Simulation summary

Calculations on Al$_2$ScLaO$_6$ in P-3m1 (+0.5% uniaxial strain along [11-20]) with hybrid DFT (HSE06) yield a R(589 nm) of 9.992 %, a real part of the complex refractive index at 589 nm of 1.924, an extinction coefficient k at 589 nm of 0.000, a real part of the complex refractive index at 193 nm of 2.505 and an extinction coefficient k at 193 nm of 0.429.
Calculations on Pd$_2$Zr$_2$La in I4/mmm with PET-OMat-S (machine-learned potential) (remark: without LO-TO splitting) yield a highest optical phonon frequency at Γ of 199 cm⁻¹.
Calculations on HfVSe2Te2 in P3m1 with r²SCAN+D3(BJ) yield a volume of 25 Å³/atom.
With MS2, we obtain for CaTlSbCl$_6$ in P312 (remark: doubtful: it includes the strain energy of another functional's geometry) a formation enthalpy of -1.5 eV/atom.
With DFT (r2SCAN), we obtain for NiScNS in P4/mmm a formation enthalpy of -1.0 eV/atom.
Calculations on Al$_6$Ga$_2$Mn in P-62m (P-62m order with 0% unlike pairs) with DFT (LDA) yield a DOS within ~0.4 eV of E$_F$ of 0.404 states/eV per atom.
With DFT (PBEsol), we obtain for TiNbMo5 in Fmm2 a calculated energy band gap of 0.0 eV.
Calculations on ordered SrHf$_{0.5}$Ti$_{0.5}$O$_3$ in I4/m (+3% shear strain between [001] and [110]) with DFT (PBEsol) (remark: doubtful) yield an orientationally averaged effective hole mass (harmonic average) of 1.865 m_0.
With G0W0+BSE, we obtain for ordered PbHf$_{0.5}$Ti$_{0.5}$O$_3$ in Fm-3m an E$_B$ of the lowest-lying direct exciton of 0.332 eV and a refractive index at 589 nm including excitonic effects of 2.783.
Calculations on IrRu$_3$W$_4$ in Fmm2 with DFT (PBEsol) yield a DOS within ~0.2 eV of E$_F$ of 0.964 states/eV per atom.
Calculations on Ta$_8$CP$_3$ in P422 with DFT (r2SCAN) yield a formation enthalpy of -0.5 eV/atom.
With hybrid DFT (HSE06), we obtain for A15 AuTa$_3$ in Pm-3n (-3% biaxial strain in the (111) plane) a DOS within ~0.2 eV of E$_F$ of 0.860 states/eV per atom.